Simulation summary

revPBE gives defect chalcopyrite Ga2Se4Zn a ΔHf of -0.62 eV per atom.